| formula | symmetry | case | measured | method | result |
|---|---|---|---|---|---|
| cesium gold nitride Cs2AuN3 | P4/mbm, tetragonal | - | - | r²SCAN+rVV10 | ρ_calc 5.30 g/cm³; cohesive energy 3.56 eV atom⁻¹ |
| NiO | P63mc | - | NiO (bunsenite, Fm-3m): density 6.808 g/cm³; NiO (cubic, Fm-3m): cohesive energy 4.7237 eV per atom (0 K) | r²SCAN | ρ_calc 5.75 g/cm³; decomposition energy ΔEd (compound minus competing phases) 310 meV/atom; cohesive energy 4.60 eV atom⁻¹ |
| AgMo2(PO4)3 | C2, monoclinic | - | - | r²SCAN+U | ρ_calc 3.97 g/cm³; decomposition energy ΔEd (compound minus competing phases) 1 meV/atom |
| RuOF2 | Cmmm, orthorhombic | - | - | r²SCAN | ρ_calc 3.38 g/cm³; decomposition energy ΔEd (compound minus competing phases) 34 meV/atom; cohesive energy 4.35 eV atom⁻¹ |
| Ba5O(PO4)3 | P6_3/m, hexagonal | - | - | r²SCAN | ρ_calc 4.65 g/cm³; decomposition energy ΔEd (compound minus competing phases) 47 meV/atom; cohesive energy 5.76 eV atom⁻¹ |
| LiZnGeO2(BO3) | Pbam, orthorhombic | - | - | r²SCAN | ρ_calc 4.86 g/cm³; decomposition energy ΔEd (compound minus competing phases) 38 meV/atom; cohesive energy 5.14 eV atom⁻¹ |
| gallium rhodium titanium oxide Ga7RhTi8O28 | P1, triclinic | - | - | HSE | ρ_calc 4.21 g/cm³ |
| FeNiPt | Cmcm | - | - | r²SCAN | ρ_calc 13.37 g/cm³; decomposition energy ΔEd (compound minus competing phases) 42 meV/atom; cohesive energy 5.23 eV atom⁻¹; Fermi-level density of states 0.59 per eV per atom |
| Pt4Cu4Be8H | P4/mmm | no spin | - | r²SCAN | ρ_calc 10.70 g/cm³; cohesive energy 4.55 eV atom⁻¹; Fermi-level density of states 0.285 per eV per atom |
| barium zirconium antimonide BaZrSb | P4/nmm, tetragonal | - | - | r²SCAN | ρ_calc 5.71 g/cm³; cohesive energy 4.26 eV atom⁻¹; Fermi-level density of states 0.358 per eV per atom |
| AuSbP2 | I-42d | - | - | r²SCAN | ρ_calc 6.63 g/cm³; decomposition energy ΔEd (compound minus competing phases) 243 meV/atom; cohesive energy 3.04 eV atom⁻¹; Fermi-level density of states 0.12 per eV per atom |
| potassium rhodium antimonide KRh2Sb2 | Pnma, orthorhombic | - | - | r²SCAN+rVV10 | ρ_calc 6.91 g/cm³; decomposition energy ΔEd (compound minus competing phases) 122 meV/atom; cohesive energy 4.04 eV atom⁻¹; Fermi-level density of states 0.47 per eV per atom |
| MgSiN2 | R-3m | - | MgSiN2 (Pna21): density 3.12 g/cm³ (X-ray density, X-ray powder diffraction) | r²SCAN | ρ_calc 3.99 g/cm³; decomposition energy ΔEd (compound minus competing phases) 293 meV/atom; cohesive energy 5.06 eV atom⁻¹ |
| NaZn3GaTeSe4 | P2_12_12_1, orthorhombic | - | - | r²SCAN+rVV10 | ρ_calc 5.17 g/cm³; decomposition energy ΔEd (compound minus competing phases) 47 meV/atom; cohesive energy 3.05 eV atom⁻¹ |
| TaV2O6 | P1 | - | - | r²SCAN+U | ρ_calc 6.12 g/cm³; decomposition energy ΔEd (compound minus competing phases) 87 meV/atom |
| radium niobium oxide RaNbO3 | Amm2, orthorhombic | NSP calculation | - | r²SCAN+rVV10 | ρ_calc 8.49 g/cm³; cohesive energy 6.45 eV atom⁻¹; Fermi-level density of states 0.259 per eV per atom |